Calculated properties

reaction of Ru(C2H5)* with H* forming Ru* and C2H6* on Ru(10-11) by rev-vdW-DF2 (remark: this method puts whole depositions too far uphill) => reaction energy (each species adsorbed separately) 0.57 eV
the reaction Al(CH3)2Cl* → Al(CH3)Cl* + CH3* on Mo(111) by rev-vdW-DF2 (remark: this method puts whole depositions too far uphill) => reaction energy (each species adsorbed separately) 0.07 eV